Calculated properties

crystal & symmetry & system & method & remark & result \\
\hline
bare rutile TiO2(110) & - & reaction Ti(SCH3)4* + 4 H* (on O) → Ti vacancy holding 4 H + Ti(SCH3)4(g) at a top Ti atom (originally bonded to 5 O), 1.15 nm² cell & RPBE//r2SCAN+rVV10 & not checked against measurements; a state may be metastable; sensitive to the slab's thickness & energy required for desorption of the etch product 0.10 eV \\
elementary step SiH$_{4}$* + F* ⟶ SiH$_{3}$* + HF* on F-precovered Rh(111) at 11.9 F per nm² & - & 1.01 nm² cell & harmonic transition-state theory on optB88-vdW//rev-vdW-DF2 & the same calculation in rev-vdW-DF2 missed its lab check on clean surfaces' barriers; an adsorbed state may be short-lived; a lower path, on which other bonds change too, may exist & log10 k$_{b}$ (s⁻¹ per site, unit coverages) at 300 °C -9.3 \\
amorphous TiSi2O6 & - & reaction Si-O + H2O → Si-OH + H-O of one molecule with one Si-O bond, at one 1.61 Å bond picked as typical, with the attacked Si bonded to 4 O, and the leaving O to 1 Si and 1 Ti at an angle of 139° to the bond & PBE0-D3(BJ) on r2SCAN+rVV10 geometries & barely checked against measurements; a learned potential made the glass; other bonds change too; probably about 0.2 eV too low, to judge by coupled cluster on molecules; the search is unsure in glasses with a metal; the attacked bond doesn't fully break; a higher saddle may lie on the way; counted from a lower form of the glass & reaction barrier measured from the free molecule and the empty glass 0.96 eV \\
a shorted capacitor of polar (Pca21) ZrO2 (001) between Mo(110) electrodes & - & 8 cation planes thick, bcc Mo strained to fit the film, abrupt single-domain model, polarization counted from cubic fluorite, with 1/2 N added for each outermost cation at its top interface, polarized away from the top interface, planes counted from the interface that the polarization points away from & r2SCAN+rVV10 & not checked against measurements & local cation–anion polar displacement normal to the interface at cation plane 2 0.26 Å; local cation–anion polar displacement normal to the interface at cation plane 3 0.28 Å; local cation–anion polar displacement normal to the interface at cation plane 4 0.28 Å; local cation–anion polar displacement normal to the interface at cation plane 5 0.28 Å; local cation–anion polar displacement normal to the interface at cation plane 6 0.29 Å; local cation–anion polar displacement normal to the interface at cation plane 7 0.28 Å \\
amorphous ternary oxide containing gallium and zinc in a mole ratio of 5 to 1 & - & Ga atom (bonded to 4 O; 3.16 Å from the defect) at an O vacancy (charge 0; the missing O was bonded to 3 Ga; nearest metals Ga at 1.5 Å, Ga at 1.5 Å, Ga at 2.0 Å, Ga at 3.2 Å and Zn at 3.3 Å) & r²SCAN & not checked against measurements; a learned potential made the glass; with the core hole its sign may differ & Ga 1s XPS binding energy shift (initial-state approximation) referenced to the mean of all Ga sites in the defect-free film -0.04 eV; initial-state Ga 1s core-level shift (CLS) from the same atom's binding energy in the pristine structure -0.27 eV \\
InSb (F-43m) with Ca on 3.12% of the In sites (4.5×10²⁰ cm⁻³) & - & periodic array of neutral dopants, at the undoped r2SCAN+rVV10 lattice, no spin-orbit coupling & LAK on r2SCAN geometries & the same calculation in HSE06 missed its lab check & energy upshift ΔE of the fundamental absorption edge 0.444 eV; m*$_{opt}$ (holes) 0.436 mₑ; intraband plasma frequency 1.19 eV \\
thermal ALD of MoSi2 on Si-terminated hexagonal MoSi2(10-11) from MoH2Cp2, then SiH2I2 & - & doses: 10 Pa for 2 s then 100 Pa for 10 s, with 5 s purges & a mean-field microkinetic model on optB88-vdW//rev-vdW-DF2 (worse than guessing on published processes) & this model missed its lab check; growth from the precursor alone may be false; the model has no sink for the precursor's carbon, so any that stays limits growth; some by-products' volatility is assumed; saturation is unsure, as dense layers rebuild the surface; no growth of MoSi2, with solid C favoured; that may be false, as this functional puts deposition too far uphill & net Mo growth per cycle at 200 °C 0.00 atoms/nm²; net Si growth per cycle at 200 °C 0.00 atoms/nm²; net Mo growth per cycle at 300 °C 0.0063 atoms/nm²; net Si growth per cycle at 300 °C 0.013 atoms/nm²; net Mo growth per cycle at 400 °C 0.00 atoms/nm²; net Si growth per cycle at 400 °C 0.0052 atoms/nm² \\
molybdenum (Mo) & #229 & ordered alloy with Ga substituting for 1 of 16 Mo atoms, neutral Mo15Ga cell of symmetry Pm-3m, in tension along [100], other stresses relaxed & r²SCAN & - & Cauchy stress at 1% tensile strain 3.38 GPa; Cauchy stress at 2.5% tensile strain 8.09 GPa; Cauchy stress at 5% tensile strain 15.0 GPa; Cauchy stress at 7.5% tensile strain 20.3 GPa; Cauchy stress at 10% tensile strain 24.3 GPa; Cauchy stress at 12.5% tensile strain 25.7 GPa \\
O_i defect in amorphous In-Ga-Zn oxide, cation ratio In:Ga:Zn = 3:2:1 & - & at a site where it rests at charge 0 as a peroxide ion, with O bonded to In at 2.28 Å, In at 2.43 Å, In at 2.49 Å, and O bonded to In at 2.14 Å, In at 2.20 Å, In at 2.43 Å & DD-PBE0 & a learned potential made the glass; not checked against measurements, and a related check on crystals missed; a single hole may be bound too weakly; one site in one model; a lower form of another sort isn't counted & trap depth E$_{c}$ − E$_{t}$ (0/-1) 1.44 eV; trap depth E$_{c}$ − E$_{t}$ (-1/-2) 2.00 eV; trap level E$_{t}$ − E$_{v}$ (0/-1) 1.80 eV; trap level E$_{t}$ − E$_{v}$ (-1/-2) 1.24 eV \\
amorphous ternary oxide containing indium and gallium in a mole ratio of 3 to 1 & - & Ga atom (bonded to 5 O at 1.87 to 2.07 Å), defect-free, quenched sample 5 & r²SCAN & such values missed their lab check; a learned potential made the glass & NQCC C_Q for Ga-71 -24.6 MHz; EFG asymmetry parameter η 0.67 \\
amorphous Ga-Zn oxide (Ga:Zn = 2:1) & - & O atom (bonded to 3 Ga; to 3 Ga and 1 Zn without the defect; 3.50 Å from the defect) at an O vacancy (charge +2; the missing O was bonded to 3 Ga; nearest metals Ga at 2.5 Å, Ga at 3.3 Å, Zn at 3.3 Å, Zn at 3.4 Å and Ga at 3.5 Å) & HSE06 on r2SCAN geometries & such values missed their lab check; a learned potential made the glass; includes a lasting rearrangement of the glass & C_Q(¹⁷O) 4.71 MHz \\
α-cristobalite SiO2(101) with 4.9 single silanols per nm² & - & band of the antisymmetric C-H stretch of CH3 bonded to N (the higher in wavenumber of 2 such; 2 modes per cell) at the reacting site before the step O-Hf(C5H5)(NMe2)(OH)* + H2O → O-Hf(C5H5)(OH)2* + HNMe2 (earlier: HfCp(NMe2)3 binds at O-H and loses NMe2 as HNMe2, then H2O replaces the grafted group's NMe2 with OH, releasing HNMe2), 1.6 nm² cell & PBEsol & not checked against measurements; rough, from few k-points & I$_{IR}$ per cell (in-plane, x + y) 35 km/mol \\
amorphous ternary oxide containing indium and gallium in a mole ratio of 1 to 2 & - & In atom (bonded to 5 O at 2.06 to 2.32 Å), defect-free, quenched sample 3 & r²SCAN & such values missed their lab check, which had only other elements; a learned potential made the glass & ¹¹⁵In quadrupolar coupling constant C_Q -130 MHz; EFG asymmetry parameter η 0.89 \\
amorphous In-Ga-Zn oxide (In:Ga:Zn = 1:1:2) & - & Zn atom (bonded to 4 O; 2.66 Å from the defect) at interstitial H (charge -1; as a hydroxyl; nearest metals Zn at 2.2 Å, In at 2.4 Å, Zn at 2.4 Å, Zn at 2.7 Å and Zn at 3.0 Å) & LAK on r2SCAN geometries & such values missed their lab check; a learned potential made the glass; it may ionize in a larger cell; metals trap two of the electrons, and in HSE06 such forms are almost never as stable as charge +1 & electric quadrupole interaction constant C_Q(⁶⁷Zn) 23.6 MHz \\
formation of Rh(CO)$_{2}$* and CH$_{2}$CHCH$_{2}$* from Rh(CH$_{2}$CHCH$_{2}$)(CO)$_{2}$* on the Al/Rh-terminated (110) facet of RhAl already carrying 15.8 Rh adatoms per nm² & - & 1.01 nm² cell & rev-vdW-DF2 & this method missed its lab check on clean surfaces' barriers; the saddle is mainly another motion than the bond's breaking & transition-state energy referenced to the vapour-phase reactant -2.40 eV \\
disilicon dinitride oxide (Si$_{2}$N$_{2}$O) & #36 & C–N complex (CN–NO), charge +2, C1 symmetry, atom: the defect's N, with 1 C and 2 Si as neighbours & r²SCAN & - & highest single-atom vibrational wavenumber with all other atoms frozen 1025 cm-1; ν̃_E (intermediate-stiffness axis, all other atoms fixed) 688 cm-1; Einstein-oscillator wavenumber ν̃_E for one atom vibrating along its axis of smallest force constant in an otherwise rigid lattice 408 cm-1 \\
bilayer of MoSSe (Se-Mo-S from the bottom) on MoSSe (S-Mo-Se from the bottom) midway between AbA BcB and AbA CaC stacking & - & under a vertical pressure of 1 GPa, sites lettered from the bottom, anions in capitals & HSE06-D3(BJ) on r2SCAN+rVV10 geometries & not checked against measurements; sensitive to the layer spacing, which this method didn't relax & relative stacking enthalpy (AbA BcB set to zero) 32.36 meV per unit cell \\
a regular Al-O bond near the interface of amorphous Al2O3 on amorphous SiO2 & - & 0.1 Å into the amorphous Al2O3 from interface 2, total charge 0, reaction: Al-O + H2 → Al-H + H-O & RPBE & one path at one site in one model; the bonds that change differ from those named; more than one step, with one saddle converged; not checked against measurements & forward reaction barrier 1.55 eV; reverse reaction barrier 0.96 eV \\
Ge atom occupying an W site in amorphous Ru$_{46}$W$_{28}$N$_{26}$ & - & mean over sites & r²SCAN & not checked against measurements; a learned potential made the glass; only 1 site gave a value; sites were chosen for an easy hop of the host's atom & binding energy with an adjacent tungsten vacancy, positive when binding is favorable -0.66 eV; vacancy-mechanism activation energy referenced to W self-diffusion, ΔE$_{m}$ − E$_{b}$ with E$_{b}$ positive for attraction -0.06 eV \\
zinc blende Ge$_{0.5}$Si$_{0.5}$ & - & Au substituting for Ge (AuGe), ordered model, charge +1, no free-carrier scattering, 1e20 defects/cm³ & PBEsol (partly with r2SCAN force constants) + T-matrix and Boltzmann transport & the same calculation in r2SCAN missed its lab check on dopants that give free carriers; rough, as its electronic state depends on the k-points; the real, disordered material conducts heat much less well; the force constants are rough & lattice contribution to the thermal conductivity at 200 K 26.1 W/m-K; lattice contribution to the thermal conductivity at 400 K 17.9 W/m-K; lattice contribution to the thermal conductivity at 600 K 14.3 W/m-K \\
the aqueous oxidation of the Ge-Si bond of GeH2(OH)-SiH3 (a cluster model of SiGe) by ClO⁻ & - & 3 further explicit waters, etchant at 1 mol/L, multistep oxidation & DLPNO-CCSD(T)/CBS//B3LYP-D4 plus ωB97M-V/SMD solvation & this method missed its lab check; the change with temperature is unreliable; only the oxidant's O transfer was searched, and its Cl transfer may be much faster; ωB97M-V's barriers for Ge and SiGe are far above those from measured etch rates & common logarithm of the transition-state theory (TST) rate per bond per second in 1 molar etchant at 80 °C 3.6 \\
ZnInGaO4 & R3m & interstitial N, with the pure elements as reservoirs & HSE06 & a lower state may be missing; not checked against measurements & formation energy E$_{f}$ of the defect with charge +3 for a Fermi level at the top of the valence band -0.26 eV \\
amorphous indium gallium zinc oxide with an atomic ratio of In:Ga:Zn = 4:2:3 & - & O atom (bonded to 2 In and 1 Zn; 2.72 Å from the defect) at an O vacancy holding one H (charge -1; as H on metal; the missing O was bonded to 3 In and 1 Zn; nearest metals In at 2.0 Å, In at 2.0 Å, Zn at 2.3 Å, In at 2.7 Å and Zn at 3.2 Å) & r²SCAN & not checked against measurements; a learned potential made the glass; it may ionize in a larger cell; metals trap two of the electrons, and in HSE06 such forms are almost never as stable as charge +1; without the cell's charged background, about 0.2 eV higher per unit of positive charge; with the core hole its sign may differ & O 1s XPS binding energy shift (initial-state approximation) referenced to the mean of all O sites in the defect-free film -0.60 eV; initial-state O 1s core-level shift (CLS) from the same atom's binding energy in the pristine structure -0.05 eV \\
fully OH-capped 4H-SiC(0001) surface, one OH per topmost Si & - & ordered monolayer of the aminosilane C12H29NSi (O-H* + R-SiMe2(NMe2) → O-SiMe2R* + HNMe2, R = octyl), 2.44 molecules per nm², 1 per cell & optB88-vdW on rev-vdW-DF2 geometries & this kind of calculation missed its lab check; on the hexagonally stacked one of this polytype's two terraces; such changes were mostly too negative; the uncoated slab has two close forms, which differ in work function & surface-dipole contribution to the work function change on coating (vacuum-level step, no band bending) -0.18 eV \\